We ran r²SCAN ΔSCF on r²SCAN+rVV10 geometries on a surface Zn atom (bonded to 3 O, and to F of the adsorbate; level with the adsorbate-free surface's top heavy atom) beside the adsorbed product of the step WF6 → WF5* + F* on clean wurtzite ZnO(10-10) (coverage = 0.75/nm2) (remark: its lab check passed, but had no case like this; its calibration, in a metal, may not carry over; the product may have lower forms) and found that its core-level Zn 2p3/2 binding energy (from the vacuum level of the adsorbate-free surface, calibrated to one measured line) is 1026.36 eV.